{"compound": "Ag6As2Sr", "space_group": "P4/mmm", "system": "at 12 GPa", "method": "HSE06", "DOS within ~0.2 eV of E_F [states/eV per atom]": 0.240}